Relaxed structures from a DFT study of these cases, among others:
- the reaction HF(g) → HF(surface, split or whole) on AlN(0001), with NH2 on three in four of the top Al atoms and NH3 on the rest, after adsorbing 1.0 HF per nm²
- the removal of one surface atom as NH3(g) on AlN(0001), with NH2 on three in four of the top Al atoms and NH3 on the rest, after adsorbing 1.0 HF per nm²
- the reaction HF(g) → HF(surface, split or whole) on AlN(0001), with NH2 on three in four of the top Al atoms and NH3 on the rest, after adsorbing 2.0 HF per nm²
- the removal of one surface atom as NH3(g) on AlN(0001), with NH2 on three in four of the top Al atoms and NH3 on the rest, after adsorbing 2.0 HF per nm²
- the reaction HF(g) → HF(surface, split or whole) on AlN(0001), with NH2 on three in four of the top Al atoms and NH3 on the rest, after adsorbing 4.0 HF per nm²
- the removal of one surface atom as AlF3(g) on AlN(0001), with NH2 on three in four of the top Al atoms and NH3 on the rest, after adsorbing 4.0 HF per nm²
- the removal of one surface atom as NH3(g) on AlN(0001), with NH2 on three in four of the top Al atoms and NH3 on the rest, after adsorbing 4.0 HF per nm²
- the reaction HF(g) → HF(surface, split or whole) on AlN(0001), with NH2 on three in four of the top Al atoms and NH3 on the rest, after adsorbing 6.0 HF per nm²

They can include metastable forms and reference structures, such as a clean host or a free molecule. Learned potentials proposed many of the starting structures, and made any amorphous part.

The surface at one coverage (Al48FH37N60), relaxed in r2SCAN+rVV10 with the first 57 atoms held:
146
Lattice="10.7517 0 0 -5.3759 9.3113 0 0 0 31" pbc="T T F"
H 1.787 0.009 2
H -0.886 1.552 2
H 1.786 3.095 2
H 7.163 3.113 2
H 4.49 4.656 2
H 1.787 6.216 2
H 7.163 6.199 2
H -0.885 7.759 2
H 1.787 9.303 2
N 7.169 0.002 3.022
N 4.48 1.552 3.023
N 9.854 1.552 3.022
N 1.793 3.106 3.022
N 7.169 3.103 3.022
N -0.896 4.656 3.023
N 4.478 4.656 3.022
N -3.583 6.209 3.023
N 1.793 6.206 3.022
N -0.897 7.76 3.023
N 4.48 7.759 3.023
N -3.583 9.31 3.023
Al 3.621 0.063 3.587
Al 0.896 1.552 3.617
Al 6.199 1.552 3.587
Al 3.62 3.041 3.587
Al -1.755 3.167 3.587
Al 0.823 4.656 3.587
Al 6.272 4.656 3.617
Al -1.755 6.144 3.587
Al 3.62 6.271 3.587
Al 0.896 7.76 3.617
Al 6.199 7.759 3.587
Al 3.621 9.248 3.587
N 3.584 0 5.482
N 8.96 0 5.482
N 0.896 1.552 5.482
N 6.272 1.552 5.482
N -1.792 3.104 5.482
N 3.584 3.104 5.482
N 0.896 4.656 5.482
N 6.272 4.656 5.482
N -1.792 6.207 5.482
N 3.584 6.207 5.482
N -4.48 7.759 5.482
N 0.896 7.759 5.482
Al 1.792 0 6.07
Al 7.168 0 6.07
Al -0.896 1.552 6.07
Al 4.48 1.552 6.07
Al 1.792 3.104 6.07
Al 7.168 3.104 6.07
Al -0.896 4.656 6.07
Al 4.48 4.656 6.07
Al -3.584 6.207 6.07
Al 1.792 6.207 6.07
Al -0.896 7.759 6.07
Al 4.48 7.759 6.07
N 1.788 3.099 7.949
N 7.169 3.108 7.949
N 4.483 4.656 7.947
N 1.792 6.213 7.948
N 1.788 9.309 7.949
N 1.791 0.003 7.953
N -0.892 1.548 7.952
N 4.478 1.551 7.958
N -0.894 4.653 7.957
N 7.165 6.207 7.956
N -0.892 7.759 7.952
N 4.478 7.762 7.955
Al 8.952 0.003 8.574
Al 0.895 1.55 8.585
Al 6.277 1.553 8.563
Al 3.58 3.11 8.56
Al 8.962 3.094 8.566
Al 0.906 4.658 8.561
Al 6.269 4.651 8.571
Al -1.789 6.209 8.556
Al 3.583 6.206 8.565
Al -4.483 7.766 8.564
Al 0.899 7.761 8.583
Al -1.794 9.306 8.569
N 6.273 1.565 10.441
N 3.58 3.116 10.438
N 0.906 4.66 10.442
N -1.793 6.201 10.444
N 3.586 6.205 10.442
N 0.897 1.547 10.463
N -1.782 3.093 10.45
N 6.273 4.656 10.451
N 0.896 7.756 10.458
N 6.266 7.763 10.453
N -1.792 9.304 10.457
N 3.566 9.309 10.455
Al 4.477 1.562 10.978
Al -0.884 4.646 10.97
Al 7.157 6.213 10.999
Al 4.465 7.76 11.019
Al 1.793 0.003 11.099
Al 7.147 0.004 11.104
Al 9.854 1.53 11.092
Al 1.792 3.1 11.072
Al 7.175 3.108 11.073
Al 4.484 4.66 11.079
Al 1.799 6.208 11.08
Al -0.89 7.76 11.08
F 4.447 7.748 12.731
N 6.944 0.062 12.941
N 9.748 1.451 12.934
N 4.475 1.593 12.909
N 1.692 3.1 12.933
N 7.32 3.238 12.921
N -0.784 4.551 12.914
N 4.523 4.566 12.939
N -3.418 6.148 12.923
N 1.753 6.213 12.931
N -0.954 7.599 12.94
N 1.891 0.042 12.951
H 0.087 4.007 13.139
H -2.508 6.622 13.143
H 3.613 1.144 13.247
H 5.336 1.078 13.205
H 7.999 2.539 13.238
H 4.481 2.583 13.212
H 7.416 5.138 13.161
H -0.042 7.218 13.215
H 9.664 0.507 13.293
H 1.715 2.14 13.273
H -1.606 4.066 13.284
H 3.804 5.167 13.329
H 0.976 0.119 13.383
H 7.651 0.594 13.435
H 2.49 3.55 13.372
H 5.377 4.859 13.392
H 1.662 5.344 13.438
H -0.72 5.469 13.353
H 2.485 6.757 13.374
H 1.495 8.477 13.402
H -3.031 8.573 13.406
H -0.327 1.941 13.503
H 6.494 3.123 13.493
H 6.623 6.545 13.546
H -1.032 8.455 13.473
H 4.836 7.33 14.604
N 5.46 6.873 15.264
H 4.949 6.104 15.681
H 5.663 7.531 16.007

The surface at one coverage (Al48F2H38N60), relaxed in r2SCAN+rVV10 with the first 57 atoms held:
148
Lattice="10.7517 0 0 -5.3759 9.3113 0 0 0 31" pbc="T T F"
H 1.787 0.009 2
H -0.886 1.552 2
H 1.786 3.095 2
H 7.163 3.113 2
H 4.49 4.656 2
H 1.787 6.216 2
H 7.163 6.199 2
H -0.885 7.759 2
H 1.787 9.303 2
N 7.169 0.002 3.022
N 4.48 1.552 3.023
N 9.854 1.552 3.022
N 1.793 3.106 3.022
N 7.169 3.103 3.022
N -0.896 4.656 3.023
N 4.478 4.656 3.022
N -3.583 6.209 3.023
N 1.793 6.206 3.022
N -0.897 7.76 3.023
N 4.48 7.759 3.023
N -3.583 9.31 3.023
Al 3.621 0.063 3.587
Al 0.896 1.552 3.617
Al 6.199 1.552 3.587
Al 3.62 3.041 3.587
Al -1.755 3.167 3.587
Al 0.823 4.656 3.587
Al 6.272 4.656 3.617
Al -1.755 6.144 3.587
Al 3.62 6.271 3.587
Al 0.896 7.76 3.617
Al 6.199 7.759 3.587
Al 3.621 9.248 3.587
N 3.584 0 5.482
N 8.96 0 5.482
N 0.896 1.552 5.482
N 6.272 1.552 5.482
N -1.792 3.104 5.482
N 3.584 3.104 5.482
N 0.896 4.656 5.482
N 6.272 4.656 5.482
N -1.792 6.207 5.482
N 3.584 6.207 5.482
N -4.48 7.759 5.482
N 0.896 7.759 5.482
Al 1.792 0 6.07
Al 7.168 0 6.07
Al -0.896 1.552 6.07
Al 4.48 1.552 6.07
Al 1.792 3.104 6.07
Al 7.168 3.104 6.07
Al -0.896 4.656 6.07
Al 4.48 4.656 6.07
Al -3.584 6.207 6.07
Al 1.792 6.207 6.07
Al -0.896 7.759 6.07
Al 4.48 7.759 6.07
N 9.852 1.545 7.948
N -0.898 4.657 7.942
N 4.48 4.657 7.949
N -3.588 6.215 7.946
N 1.789 0.006 7.952
N 4.482 1.552 7.954
N 1.788 3.099 7.962
N 7.159 3.104 7.951
N 1.798 6.206 7.957
N -0.885 7.766 7.953
N 4.481 7.758 7.964
N 1.798 9.302 7.951
Al 6.283 1.545 8.538
Al 6.274 4.655 8.53
Al -1.787 6.204 8.536
Al 3.578 0.002 8.557
Al 8.966 0.003 8.595
Al 0.876 1.547 8.583
Al 3.587 3.106 8.556
Al 8.952 3.1 8.619
Al 0.885 4.658 8.567
Al 3.59 6.208 8.586
Al -4.481 7.771 8.575
Al 0.91 7.756 8.576
N 3.591 0.001 10.444
N 6.235 1.449 10.433
N -1.751 3.112 10.44
N 3.588 3.098 10.448
N 6.236 4.748 10.411
N -1.782 6.22 10.409
N 0.899 1.539 10.466
N 0.898 4.664 10.459
N 3.608 6.194 10.478
N 0.913 7.741 10.462
N -4.463 7.78 10.47
N 3.594 9.305 10.484
H 6.863 3.996 10.721
H 6.85 2.205 10.754
Al 4.462 1.547 11.024
Al 1.774 3.101 10.965
Al -0.943 4.631 11.019
Al -3.547 6.25 11.016
Al -0.882 7.749 10.994
Al 1.798 0.012 11.095
Al 9.82 1.611 11.104
Al 4.474 4.639 11.104
Al 1.807 6.193 11.078
Al 4.497 7.757 11.108
Al 1.825 9.267 11.121
F 4.452 1.541 12.745
N 1.879 3.065 12.919
N -3.428 6.021 12.9
N 1.754 6.153 12.948
N -0.962 7.753 12.907
N 7.058 0.01 12.965
N 1.854 0.069 12.955
N -0.836 1.801 12.956
N 4.441 4.476 12.95
N -0.902 4.818 12.95
N 4.631 7.65 12.957
H 0.086 5.09 13.096
H 7.044 5.054 13.065
H -1.586 8.54 13.081
H 1.875 2.081 13.208
H 2.747 3.547 13.217
H -0.04 8.072 13.231
H 4.839 3.627 13.339
H -0.995 3.841 13.269
H 2.568 5.67 13.321
H 6.549 6.56 13.305
H 1.779 7.11 13.302
H 6.503 0.755 13.368
H -0.136 1.244 13.435
H 9.034 1.664 13.437
H 1.072 3.484 13.367
H 3.835 7.242 13.429
H 4.797 8.538 13.416
H 2.649 0.443 13.456
H 4.781 5.263 13.491
H -3.946 8.674 13.541
H 2.533 9.232 13.505
Al -1.742 6.304 13.874
H 0.69 6.08 14.795
H 4.648 0.448 15.046
F -2.661 6.883 15.222
N -0.2 6.266 15.263
H -0.172 7.212 15.665
H -1.775 8.718 15.76
N -0.869 9.17 15.861
H -0.324 5.613 16.027
H 4.456 0.474 16.664

The surface at one coverage (Al48F2H38N60), relaxed in r2SCAN+rVV10 with the first 57 atoms held:
148
Lattice="10.7517 0 0 -5.3759 9.3113 0 0 0 31" pbc="T T F"
H 1.787 0.009 2
H -0.886 1.552 2
H 1.786 3.095 2
H 7.163 3.113 2
H 4.49 4.656 2
H 1.787 6.216 2
H 7.163 6.199 2
H -0.885 7.759 2
H 1.787 9.303 2
N 7.169 0.002 3.022
N 4.48 1.552 3.023
N 9.854 1.552 3.022
N 1.793 3.106 3.022
N 7.169 3.103 3.022
N -0.896 4.656 3.023
N 4.478 4.656 3.022
N -3.583 6.209 3.023
N 1.793 6.206 3.022
N -0.897 7.76 3.023
N 4.48 7.759 3.023
N -3.583 9.31 3.023
Al 3.621 0.063 3.587
Al 0.896 1.552 3.617
Al 6.199 1.552 3.587
Al 3.62 3.041 3.587
Al -1.755 3.167 3.587
Al 0.823 4.656 3.587
Al 6.272 4.656 3.617
Al -1.755 6.144 3.587
Al 3.62 6.271 3.587
Al 0.896 7.76 3.617
Al 6.199 7.759 3.587
Al 3.621 9.248 3.587
N 3.584 0 5.482
N 8.96 0 5.482
N 0.896 1.552 5.482
N 6.272 1.552 5.482
N -1.792 3.104 5.482
N 3.584 3.104 5.482
N 0.896 4.656 5.482
N 6.272 4.656 5.482
N -1.792 6.207 5.482
N 3.584 6.207 5.482
N -4.48 7.759 5.482
N 0.896 7.759 5.482
Al 1.792 0 6.07
Al 7.168 0 6.07
Al -0.896 1.552 6.07
Al 4.48 1.552 6.07
Al 1.792 3.104 6.07
Al 7.168 3.104 6.07
Al -0.896 4.656 6.07
Al 4.48 4.656 6.07
Al -3.584 6.207 6.07
Al 1.792 6.207 6.07
Al -0.896 7.759 6.07
Al 4.48 7.759 6.07
N -0.889 1.551 7.949
N 1.79 6.208 7.945
N 1.795 0.008 7.953
N 4.479 1.551 7.956
N 1.789 3.1 7.951
N 7.17 3.106 7.956
N -0.894 4.657 7.952
N 4.483 4.652 7.952
N 7.166 6.206 7.953
N -0.898 7.761 7.952
N 4.481 7.76 7.951
N 1.785 9.308 7.954
Al 3.584 0.002 8.588
Al 8.96 0.004 8.552
Al 0.898 1.555 8.593
Al 6.265 1.554 8.563
Al -1.779 3.103 8.567
Al 3.576 3.099 8.577
Al 0.9 4.654 8.576
Al 6.271 4.655 8.56
Al -1.788 6.208 8.567
Al 3.579 6.205 8.556
Al 0.888 7.749 8.569
Al -4.474 7.77 8.556
N -1.779 3.101 10.447
N 0.899 4.664 10.448
N 3.589 6.205 10.436
N 0.886 7.745 10.444
N -4.477 7.767 10.436
N 3.574 9.303 10.433
N 3.587 0.005 10.473
N 0.888 1.553 10.47
N 6.279 1.557 10.455
N 3.581 3.108 10.455
N 6.275 4.654 10.451
N -1.806 6.21 10.451
Al 7.182 3.104 11.001
Al 4.47 4.653 11.028
Al 7.157 6.214 10.996
Al 4.48 7.757 10.982
Al 1.782 9.294 10.986
Al 1.796 0.019 11.106
Al 9.85 1.541 11.085
Al 4.477 1.561 11.103
Al 1.779 3.112 11.119
Al -0.886 4.667 11.067
Al 1.8 6.2 11.085
Al -0.905 7.759 11.088
F 4.583 4.675 12.73
F 4.497 7.761 12.699
N 1.857 0.062 12.94
N 9.642 1.394 12.927
N 7.361 3.208 12.921
N -1.029 4.651 12.914
N 1.904 6.303 12.938
N 7.08 6.35 12.95
N -0.98 7.723 12.95
N 1.742 9.223 12.919
N 4.631 1.536 12.958
N 1.648 3.133 12.956
H 8.227 3.834 13.066
H 6.257 0.398 13.236
H 9.914 0.47 13.247
H -2.753 6.725 13.247
H 6.394 7.079 13.154
H 1.744 8.219 13.198
H 7.95 0.381 13.293
H 3.721 1.274 13.337
H 1.839 2.209 13.334
H 7.71 2.328 13.301
H 4.78 2.476 13.315
H -0.26 4.115 13.322
H 2.842 6.115 13.279
H -0.937 8.659 13.342
H 2.291 3.772 13.412
H -1.079 5.54 13.395
H 1.295 5.649 13.416
H -0.175 7.249 13.351
H 1.028 0.235 13.488
H -0.574 2.063 13.471
H 6.611 3.562 13.517
H 6.821 5.556 13.54
H -2.9 8.775 13.465
H 4.254 7.485 14.6
H 5.215 3.867 15.302
N 5.939 4.578 15.323
H 5.444 5.463 15.473
N 4.323 7.255 15.588
H 3.375 7.099 15.912
H 4.658 8.085 16.064
H 6.488 4.401 16.157

The surface at one coverage (Al48F4H40N60), relaxed in r2SCAN+rVV10 with the first 57 atoms held:
152
Lattice="10.7517 0 0 -5.3759 9.3113 0 0 0 31" pbc="T T F"
H 1.787 0.009 2
H -0.886 1.552 2
H 1.786 3.095 2
H 7.163 3.113 2
H 4.49 4.656 2
H 1.787 6.216 2
H 7.163 6.199 2
H -0.885 7.759 2
H 1.787 9.303 2
N 7.169 0.002 3.022
N 4.48 1.552 3.023
N 9.854 1.552 3.022
N 1.793 3.106 3.022
N 7.169 3.103 3.022
N -0.896 4.656 3.023
N 4.478 4.656 3.022
N -3.583 6.209 3.023
N 1.793 6.206 3.022
N -0.897 7.76 3.023
N 4.48 7.759 3.023
N -3.583 9.31 3.023
Al 3.621 0.063 3.587
Al 0.896 1.552 3.617
Al 6.199 1.552 3.587
Al 3.62 3.041 3.587
Al -1.755 3.167 3.587
Al 0.823 4.656 3.587
Al 6.272 4.656 3.617
Al -1.755 6.144 3.587
Al 3.62 6.271 3.587
Al 0.896 7.76 3.617
Al 6.199 7.759 3.587
Al 3.621 9.248 3.587
N 3.584 0 5.482
N 8.96 0 5.482
N 0.896 1.552 5.482
N 6.272 1.552 5.482
N -1.792 3.104 5.482
N 3.584 3.104 5.482
N 0.896 4.656 5.482
N 6.272 4.656 5.482
N -1.792 6.207 5.482
N 3.584 6.207 5.482
N -4.48 7.759 5.482
N 0.896 7.759 5.482
Al 1.792 0 6.07
Al 7.168 0 6.07
Al -0.896 1.552 6.07
Al 4.48 1.552 6.07
Al 1.792 3.104 6.07
Al 7.168 3.104 6.07
Al -0.896 4.656 6.07
Al 4.48 4.656 6.07
Al -3.584 6.207 6.07
Al 1.792 6.207 6.07
Al -0.896 7.759 6.07
Al 4.48 7.759 6.07
N -0.891 1.549 7.949
N 7.166 3.108 7.948
N -0.896 4.658 7.948
N -0.895 7.761 7.949
N 1.795 9.305 7.946
N 1.791 0.001 7.963
N 4.481 1.553 7.957
N 1.789 3.099 7.956
N 4.476 4.655 7.952
N 1.793 6.213 7.95
N 7.161 6.204 7.952
N 4.485 7.76 7.956
Al 6.282 1.544 8.553
Al 0.89 1.552 8.582
Al -1.788 3.101 8.553
Al 3.582 3.106 8.57
Al 0.896 4.661 8.555
Al 6.262 4.655 8.572
Al -1.796 6.211 8.559
Al 3.587 6.213 8.576
Al 0.894 7.763 8.575
Al 6.27 7.755 8.579
Al -1.787 9.309 8.572
Al 3.587 9.309 8.579
N 6.29 1.545 10.428
N -1.791 3.108 10.425
N 0.891 4.665 10.436
N -1.805 6.205 10.435
N 0.886 7.76 10.446
N 3.595 0.008 10.463
N 8.965 0.002 10.454
N 0.892 1.557 10.47
N 3.574 3.096 10.466
N 6.253 4.651 10.451
N 3.582 6.215 10.455
N -4.464 7.753 10.475
Al 1.799 0.013 11.029
Al 4.503 1.555 11.004
Al 1.779 3.123 11.04
Al 7.176 3.1 10.994
Al -0.905 4.659 11.006
Al 1.786 6.222 11.032
Al 7.172 6.194 11.045
Al 9.832 1.559 11.102
Al 4.457 4.663 11.101
Al -0.899 7.744 11.099
Al 4.479 7.771 11.104
Al 1.799 9.294 11.084
F 7.135 3.099 12.701
F -0.983 4.672 12.704
F 1.753 6.177 12.735
N 4.768 1.584 12.907
N -0.901 1.742 12.927
N 1.533 3.256 12.943
N 4.407 4.772 12.938
N -1.15 7.636 12.905
N 4.603 7.919 12.934
N -3.544 9.232 12.942
N 1.623 9.23 12.922
N 7.106 5.907 12.963
H 5.451 0.799 13.091
H 5.366 2.384 13.117
H 0.6 2.8 13.117
H 6.197 5.426 13.148
H -2.798 8.526 13.147
H 1.452 4.238 13.208
H -2.917 5.226 13.187
H -4.462 8.846 13.236
H 9.164 2.363 13.338
H 3.704 5.423 13.271
H -1.037 6.7 13.279
H 1.601 8.305 13.336
H 3.749 8.239 13.375
H 7.611 0.518 13.464
H 9.95 0.914 13.5
H 4.906 7.117 13.472
H 2.063 0.711 13.565
H 3.996 1.593 13.615
H 2.178 2.8 13.622
H 4.363 3.978 13.562
H -0.685 8.242 13.568
H -3.55 6.638 13.699
F 2.873 1.796 14.703
N -3.467 7.478 15.442
H -2.517 7.84 15.542
H 5.597 0.04 15.583
H -4.098 8.26 15.63
H 4.075 0.642 15.662
H 1.313 1.364 15.702
H -0.304 1.548 15.676
N -0.716 9.155 15.918
N 0.436 0.947 16.022
H -3.602 6.806 16.189
H -0.656 9.139 16.929
H 0.42 1.03 17.032

The surface at one coverage (Al48F6H42N60), relaxed in r2SCAN+rVV10 with the first 57 atoms held:
156
Lattice="10.7517 0 0 -5.3759 9.3113 0 0 0 31" pbc="T T F"
H 1.787 0.009 2
H -0.886 1.552 2
H 1.786 3.095 2
H 7.163 3.113 2
H 4.49 4.656 2
H 1.787 6.216 2
H 7.163 6.199 2
H -0.885 7.759 2
H 1.787 9.303 2
N 7.169 0.002 3.022
N 4.48 1.552 3.023
N 9.854 1.552 3.022
N 1.793 3.106 3.022
N 7.169 3.103 3.022
N -0.896 4.656 3.023
N 4.478 4.656 3.022
N -3.583 6.209 3.023
N 1.793 6.206 3.022
N -0.897 7.76 3.023
N 4.48 7.759 3.023
N -3.583 9.31 3.023
Al 3.621 0.063 3.587
Al 0.896 1.552 3.617
Al 6.199 1.552 3.587
Al 3.62 3.041 3.587
Al -1.755 3.167 3.587
Al 0.823 4.656 3.587
Al 6.272 4.656 3.617
Al -1.755 6.144 3.587
Al 3.62 6.271 3.587
Al 0.896 7.76 3.617
Al 6.199 7.759 3.587
Al 3.621 9.248 3.587
N 3.584 0 5.482
N 8.96 0 5.482
N 0.896 1.552 5.482
N 6.272 1.552 5.482
N -1.792 3.104 5.482
N 3.584 3.104 5.482
N 0.896 4.656 5.482
N 6.272 4.656 5.482
N -1.792 6.207 5.482
N 3.584 6.207 5.482
N -4.48 7.759 5.482
N 0.896 7.759 5.482
Al 1.792 0 6.07
Al 7.168 0 6.07
Al -0.896 1.552 6.07
Al 4.48 1.552 6.07
Al 1.792 3.104 6.07
Al 7.168 3.104 6.07
Al -0.896 4.656 6.07
Al 4.48 4.656 6.07
Al -3.584 6.207 6.07
Al 1.792 6.207 6.07
Al -0.896 7.759 6.07
Al 4.48 7.759 6.07
N 4.482 1.554 7.95
N -0.898 4.657 7.949
N 1.79 6.208 7.948
N -0.891 7.761 7.95
N 1.79 0 7.958
N 7.171 0 7.95
N -0.891 1.552 7.958
N 1.791 3.098 7.951
N 7.166 3.106 7.951
N 4.482 4.654 7.951
N 7.162 6.205 7.952
N 4.478 7.762 7.958
Al 3.59 0.006 8.563
Al 8.958 0.003 8.575
Al 0.9 1.553 8.58
Al 6.271 1.551 8.573
Al -1.794 3.107 8.561
Al 3.584 3.1 8.576
Al 0.894 4.651 8.561
Al 6.271 4.654 8.576
Al -1.796 6.209 8.562
Al 3.583 6.203 8.558
Al 0.901 7.763 8.565
Al 6.27 7.755 8.572
N 3.592 0.003 10.441
N 6.276 1.551 10.449
N -1.792 3.11 10.444
N 0.886 4.655 10.436
N -1.795 6.215 10.439
N 3.578 6.203 10.439
N 0.904 7.759 10.438
N 8.964 0.007 10.471
N 0.901 1.547 10.47
N 3.581 3.105 10.454
N 6.267 4.649 10.454
N 6.263 7.755 10.465
Al -0.898 1.564 11.029
Al 7.163 3.102 11.045
Al 4.475 4.649 11.043
Al -0.899 4.67 11.035
Al 1.78 6.2 11.019
Al 4.472 7.748 11.027
Al -0.887 7.759 11.008
Al -3.572 9.305 11.023
Al 7.154 0 11.098
Al 4.483 1.561 11.097
Al 1.793 3.122 11.099
Al 7.173 6.196 11.099
F 7.256 3.019 12.746
F -0.929 4.691 12.73
F 4.488 4.733 12.744
F 1.777 6.196 12.717
F -0.849 7.816 12.709
N 4.358 1.59 12.94
N -0.849 1.772 12.948
N 1.64 3.16 12.936
N -3.49 6.277 12.929
N 4.268 7.648 12.944
N -3.41 9.2 12.93
N 1.848 9.178 12.937
H 0.015 2.364 13.115
H 3.336 8.111 13.112
H -3.217 8.193 13.135
H 2.79 0.465 13.186
H 9.099 2.324 13.249
H 4.179 6.669 13.22
H 4.589 2.499 13.333
H 1.573 4.111 13.286
H -2.731 5.7 13.276
H 1.12 8.594 13.334
H 4.986 0.925 13.381
H 2.424 2.717 13.405
H 6.437 5.957 13.425
H 7.248 0.735 13.46
H 1.191 0.115 13.58
H 10.009 0.979 13.606
H 4.889 8.126 13.629
H -1.104 6.822 14.19
H 7.943 3.854 14.587
H 1.887 6.529 14.622
F 5.386 9.232 14.766
H 0.782 2.955 15.211
N -1.167 6.653 15.199
H -1.63 5.713 15.361
N 8.349 4.119 15.481
H -0.198 6.685 15.563
N 1.759 6.854 15.579
H -1.753 7.42 15.602
H 2.186 7.775 15.614
H 0.128 1.565 15.729
H -1.6 3.503 15.664
H -3.759 8.883 15.729
H 3.003 0.418 15.777
N 0.2 2.562 15.947
N -2.813 8.882 16.126
H 7.649 3.929 16.188
H 2.325 6.258 16.172
H 0.714 2.651 16.815
H -2.917 9.011 17.126

The surface at one coverage (Al48F8H44N60), relaxed in r2SCAN+rVV10 with the first 57 atoms held:
160
Lattice="10.7517 0 0 -5.3759 9.3113 0 0 0 31" pbc="T T F"
H 1.787 0.009 2
H -0.886 1.552 2
H 1.786 3.095 2
H 7.163 3.113 2
H 4.49 4.656 2
H 1.787 6.216 2
H 7.163 6.199 2
H -0.885 7.759 2
H 1.787 9.303 2
N 7.169 0.002 3.022
N 4.48 1.552 3.023
N 9.854 1.552 3.022
N 1.793 3.106 3.022
N 7.169 3.103 3.022
N -0.896 4.656 3.023
N 4.478 4.656 3.022
N -3.583 6.209 3.023
N 1.793 6.206 3.022
N -0.897 7.76 3.023
N 4.48 7.759 3.023
N -3.583 9.31 3.023
Al 3.621 0.063 3.587
Al 0.896 1.552 3.617
Al 6.199 1.552 3.587
Al 3.62 3.041 3.587
Al -1.755 3.167 3.587
Al 0.823 4.656 3.587
Al 6.272 4.656 3.617
Al -1.755 6.144 3.587
Al 3.62 6.271 3.587
Al 0.896 7.76 3.617
Al 6.199 7.759 3.587
Al 3.621 9.248 3.587
N 3.584 0 5.482
N 8.96 0 5.482
N 0.896 1.552 5.482
N 6.272 1.552 5.482
N -1.792 3.104 5.482
N 3.584 3.104 5.482
N 0.896 4.656 5.482
N 6.272 4.656 5.482
N -1.792 6.207 5.482
N 3.584 6.207 5.482
N -4.48 7.759 5.482
N 0.896 7.759 5.482
Al 1.792 0 6.07
Al 7.168 0 6.07
Al -0.896 1.552 6.07
Al 4.48 1.552 6.07
Al 1.792 3.104 6.07
Al 7.168 3.104 6.07
Al -0.896 4.656 6.07
Al 4.48 4.656 6.07
Al -3.584 6.207 6.07
Al 1.792 6.207 6.07
Al -0.896 7.759 6.07
Al 4.48 7.759 6.07
N 1.788 6.21 7.945
N 1.791 9.309 7.95
N 1.788 0.001 7.956
N -0.89 1.554 7.954
N 4.477 1.552 7.951
N 1.791 3.1 7.951
N 7.167 3.109 7.952
N -0.896 4.655 7.951
N 4.486 4.656 7.955
N 7.166 6.206 7.959
N -0.895 7.759 7.953
N 4.481 7.758 7.951
Al 3.582 0.001 8.568
Al 8.962 -0.001 8.559
Al 0.899 1.554 8.579
Al 6.269 1.554 8.556
Al -1.789 3.107 8.571
Al 3.582 3.104 8.568
Al 0.896 4.657 8.571
Al 6.274 4.655 8.577
Al -1.787 6.204 8.571
Al 3.577 6.208 8.566
Al 0.897 7.756 8.57
Al 6.268 7.76 8.573
N 6.268 1.556 10.433
N 3.585 3.107 10.449
N 0.898 4.654 10.441
N 3.575 6.211 10.438
N 0.894 7.766 10.445
N 3.586 9.309 10.438
N 3.58 0.004 10.45
N 0.901 1.552 10.464
N 8.955 3.1 10.453
N 6.28 4.654 10.471
N -1.788 6.207 10.454
N 6.263 7.757 10.468
Al 7.163 0.002 11.016
Al -0.894 1.549 11.034
Al 4.478 1.557 11.048
Al 7.161 3.092 11.04
Al 4.467 4.664 11.038
Al -3.579 6.212 11.036
Al -0.891 7.766 11.033
Al 4.466 7.753 11.048
Al 1.795 0.006 11.067
Al 1.795 3.113 11.06
Al -0.885 4.649 11.093
Al 1.779 6.208 11.094
F 7.197 0.073 12.711
F 9.809 1.528 12.731
F 4.544 1.57 12.73
F 1.795 3.154 12.746
F 4.522 4.781 12.712
F -0.916 7.733 12.731
F -3.581 9.218 12.756
N -1.018 4.6 12.943
N 1.825 6.34 12.921
N 7.25 2.969 12.965
N -3.418 6.279 12.954
N 4.265 7.798 12.952
H 3.33 7.328 13.111
H 7.4 1.982 13.186
H -2.677 5.608 13.219
H -3.046 7.199 13.203
H 8.1 3.468 13.264
H -0.548 3.786 13.333
H 4.183 8.756 13.289
H -0.557 5.4 13.369
H 1.973 5.474 13.428
H 1.086 6.874 13.364
H 6.482 3.274 13.619
H 6.531 6.162 13.612
H 4.901 7.314 13.62
H 4.068 0.048 14.052
H 0.072 0.678 14.554
H 4.566 3.349 14.611
H 7.103 0.294 14.689
H 2.157 2.628 14.654
F 5.634 6.591 14.945
N 5.421 3.677 15.047
N 4.041 0.062 15.071
H 5.358 4.696 15.109
H 5.027 0.14 15.41
H 3.471 0.901 15.357
H -1.765 8.487 15.412
H 5.64 8.638 15.438
N 0.013 0.313 15.5
H 2.422 6.494 15.47
N 2.33 2.272 15.593
N 6.872 0.271 15.679
H -2.04 5.999 15.74
H -3.495 6.75 15.748
H 9.783 0.326 15.755
H 3.972 6.79 15.845
H 1.49 1.755 15.868
H 5.448 3.297 15.985
N -2.513 6.848 16.035
H 7.213 1.133 16.088
H 2.036 8.804 16.069
H 2.442 3.068 16.208
N 3.012 6.925 16.174
H 2.906 6.373 17.018
H -2.5 6.837 17.049
